DFT results

* LaSc2MgAu4 (R-3m): r²SCAN imaginary part of the interband dielectric function at 0.5 eV 87, imaginary part of the interband dielectric function at 0.75 eV 58, imaginary part of the interband dielectric function at 1 eV 61, imaginary part of the interband dielectric function at 1.25 eV 48, imaginary part of the interband dielectric function at 1.5 eV 22, imaginary part of the interband dielectric function at 2 eV 8.7
* SrCaSn2As2 (P4mm): r2SCAN+rVV10 magnitude of CQ(Ca) 3.07 MHz, highest pure quadrupole resonance frequency of calcium 0.657 MHz
* BaMn3(PO4)3 (Imma): r2SCAN+U hole effective mass along [010] 3.6 m_0, hole effective mass along the c axis 4.8 m_0, hole effective mass along the a axis 5.8 m_0
* PbHf3O8 (P2): r²SCAN n(Pb 6s) per atom summed over filled states 0.9, centroid of the occupied Pb 6s PDOS (E_VBM = 0) -6.76 eV, n(Pb 6p) per atom summed over filled states 0.9, centroid of the occupied Pb 6p PDOS (E_VBM = 0) -3.42 eV, n(Hf 5d) per atom summed over filled states 1.6, centroid of the occupied Hf 5d PDOS (E_VBM = 0) -2.84 eV
* Sc2Cu2Zn15 (R-3m): r²SCAN shear modulus G 51.2 GPa, modulus of elasticity in tension 132 GPa, Poisson's coefficient ν 0.29, density 7.16 g/cm^3, B 103 GPa, universal anisotropy index A^U 0.08
* inverse perovskite Ba3GeO (Pnma): r2SCAN+rVV10 average electron effective mass 0.48 m_0
* LaCoNi2Ga4 (R-3m): r²SCAN logarithmic volume derivative of the magnetic moment 1.63, B 107 GPa
* MgZr4O9 (C2/m): GW (G0W0 from r2SCAN) theoretical lowest direct bandgap 5.75 eV, quasiparticle weight at the valence band maximum 0.77, spectral weight of the quasiparticle peak at the CBM 0.83, theoretical fundamental gap including spin–orbit effects 5.73 eV, theoretical minimum vertical band gap in the presence of SOC 5.75 eV
* Ir2In3 (Immm): r²SCAN wavelength of the dip in R(λ) 450 nm, reflectivity at the dip wavelength 34 %
* GdY2SbO7 (Cmcm), recoil-free γ-ray resonance absorption by gadolinium-155: r²SCAN Gd Mössbauer isomer shift with respect to a source in SmPd3 0.61 mm/s, nuclear quadrupole coupling constant of gadolinium -9.30 mm/s, principal EFG component Vzz at the Gd site -21.1 ×10²¹ V/m², ηQ(Gd) 0.97
* Ba3CaAu (Pm-3m): r²SCAN bulk modulus K 17 GPa
* Cs2MgPuBr6 (Fm-3m): r2SCAN+rVV10 magnetic moment 0.6 μB per atom
* Rb2LiVO4 (Cmc21): r²SCAN n(Rb 4p) per atom summed over filled states 6.0, centroid of the occupied Rb 4p PDOS (E_VBM = 0) -8.99 eV, n(V 3d) per atom summed over filled states 3.0, centroid of the occupied V 3d PDOS (E_VBM = 0) -2.55 eV, n(O 2p) per atom summed over filled states 5.0, centroid of the occupied O 2p PDOS (E_VBM = 0) -1.47 eV
* Ca3Pt5Ga6 (Pmmn): r²SCAN bulk resistivity times mean free path along the axis where the product is largest 39.3 ×10⁻¹⁶ Ω m²
* NiCoGaO4 (P4122): r2SCAN+U average electron effective mass 1.30 m_0
* YScAg2 (P4/mmm): r²SCAN formation energy per atom -0.3 eV per atom
* Ti4TaPt5 (P4/mmm): r²SCAN n(Ti 3d) per atom summed over filled states 2.9, mean energy of the filled titanium 3d states measured from the Fermi level -2.15 eV, n(Ta 5d) per atom summed over filled states 4.0, mean energy of the filled tantalum 5d states measured from the Fermi level -2.80 eV, n(Pt 5d) per atom summed over filled states 8.9, mean energy of the filled platinum 5d states measured from the Fermi level -4.24 eV
* NbRh (P4/mmm): r²SCAN Re εr at 633 nm wavelength 3.0, ε″(633 nm) 37
* Y4Ni2SnGe4 (C2/m): r²SCAN shear modulus G 52.1 GPa, modulus of elasticity in tension 132 GPa, Poisson's coefficient ν 0.26, density 6.68 g/cm^3, B 92.4 GPa, universal anisotropy index A^U 0.22
* Cr5Rh6Si (Immm): r²SCAN n(Cr 3d) per atom summed over filled states 4.9, mean energy of the filled chromium 3d states measured from the Fermi level -2.03 eV, n(Rh 4d) per atom summed over filled states 8.3, mean energy of the filled rhodium 4d states measured from the Fermi level -2.99 eV, n(Si 3p) per atom summed over filled states 2.8, mean energy of the filled silicon 3p states measured from the Fermi level -4.59 eV
* Sr2PbSnO6 (P21/c): r²SCAN theoretical lowest direct bandgap 1.67 eV, theoretical fundamental gap including spin–orbit effects 1.60 eV
* In3BrCl5 (Cmmm): r2SCAN+rVV10 ⟨V_Bader⟩(In) 22.0 Å³, ⟨V_Bader⟩(Br) 38.8 Å³, ⟨V_Bader⟩(Cl) 32.2 Å³
* MgPd4Sb2 (P4/mmm): r²SCAN bulk resistivity times mean free path along the axis where the product is largest 10.1 ×10⁻¹⁶ Ω m²
* PIO4 (C2/c): r2SCAN with spin–orbit coupling spin-orbit-induced spin splitting in the valence band 0.00 meV, valence-band spin-splitting coefficient α 0.00 eV Å, CB spin splitting 0.00 meV, coefficient α of the linear-in-k spin splitting in the conduction band 0.00 eV Å